Calculated properties

| formula | symmetry | theory | result |
|---|---|---|---|
| SmPd2Ge2 | I4/mmm | DFT-r2SCAN | Ge–Ge nearest-neighbor distance 2.45 Å; minimum Pd–Ge interatomic distance 2.51 Å; minimum Sm–Ge interatomic distance 3.26 Å |
| triclinic F6 Rb3 V1 | P1̄, #2 | r²SCAN+U | minimum V–F interatomic distance 1.94 Å; minimum Rb–F interatomic distance 2.68 Å |
| RbAgBiCl6 | C2 | r²SCAN+rVV10 | minimum Ag–Cl interatomic distance 2.46 Å; minimum Bi–Cl interatomic distance 2.61 Å; minimum Rb–Cl interatomic distance 3.23 Å |
| monoclinic Au2 Cs6 O1 | P2₁/c, #14 | DFT-r2SCAN | minimum Cs–O interatomic distance 2.83 Å; minimum Cs–Au interatomic distance 3.61 Å |
| Cs3LaTm2Se6 | C2/m | r²SCAN+rVV10 | minimum Tm–Se interatomic distance 2.85 Å; minimum La–Se interatomic distance 3.00 Å; minimum Cs–Se interatomic distance 3.50 Å |
| ZrRhPdGa | I-4m2 | DFT-r2SCAN | minimum Rh–Ga interatomic distance 2.79 Å; minimum Zr–Pd interatomic distance 2.79 Å; minimum Zr–Rh interatomic distance 2.79 Å |
| rhombohedral Ba2 S6 Ta1 Zr1 | R3̄m, #166 | DFT-r2SCAN | minimum Ta–S interatomic distance 2.42 Å; minimum Zr–S interatomic distance 2.52 Å; minimum Ba–S interatomic distance 3.42 Å |
| monoclinic Ba1 Ni1 O6 Pu1 | C2/c, #15 | r²SCAN+U | minimum Ni–O interatomic distance 1.88 Å; minimum Pu–O interatomic distance 1.94 Å; minimum Ba–O interatomic distance 2.65 Å |
| monoclinic ordered K₁.₅Na₀.₅AmO₃ | C2/c, #15 | DFT-r2SCAN | minimum Am–O interatomic distance 2.19 Å; minimum Na–O interatomic distance 2.49 Å; minimum K–O interatomic distance 2.64 Å |
| tetragonal Ag3 Ba2 In4 Pt1 | P4̄m2, #115 | DFT-r2SCAN | minimum Ag–In interatomic distance 2.73 Å; minimum Pt–In interatomic distance 2.73 Å; minimum Ba–Pt interatomic distance 3.62 Å |
| Hf4GaC3 | P63/mmc | DFT-r2SCAN | minimum Hf–C interatomic distance 2.23 Å; minimum Hf–Ga interatomic distance 2.93 Å |
| monoclinic Ac1 F1 O2 Pb1 | P2₁/m, #11 | DFT-r2SCAN | minimum Pb–O interatomic distance 2.32 Å; minimum Ac–O interatomic distance 2.47 Å; minimum Ac–F interatomic distance 2.61 Å |